DFT results

Crystal	Space group	System	Theory	Remark	Substitution energy E_sub [eV]
intermetallic ScCu₅Ga₇	No. 8	Zn at the Ga position (Zn_Ga) (next to 4 Cu, 9 Ga and 1 Sc), 1 out of 14	hybrid DFT (HSE06)	-	-0.04
calcium yttrium silver sulfide (CaYAgS₃)	No. 12	Se at the S position (Se_S) (next to 4 Ag and 2 Y), 1 out of 18	SOGGA	doubtful: this method may have relaxed the cell to another structure than the given one	0.29
Ti6Ir7Al16	Fm-3m	V substituting for Ti, 1 in 6	r2SCAN+SOC	-	0.61
Cr3Si-type SnMo₃	-	Y at the Mo position (Y_Mo), 1 out of 24	PET-OMat-S (machine-learned potential)	-	0.55
TiPd2	I4/mmm	Zr substituting for Ti, 1 in 9	N12	-	-0.31
alpha-PbO	-	Ti at the Pb position (Ti_Pb), 1 out of 16	r2SCAN+rVV10	-	-2.32
ordered Rb₀.₅Na₀.₅MgBi	No. 99	Be at the Mg position (Be_Mg), 1 out of 8	TPSS	doubtful: it includes the strain energy of another functional's geometry	1.69
SnSbTe3	P21/m	P substituting for Sb, 1 in 8	DFT-LDA	doubtful: it includes the strain energy of another functional's geometry	0.74